Simulation summary

Task: estimate the DFT (r2SCAN) result for B substituting for C (site 3 of 3) in Ti4TaAl2C3 (R3m) (1 in 12).
Answer: mean density of states in a window of roughly ±0.4 eV centred on EF 0.340 states/eV per atom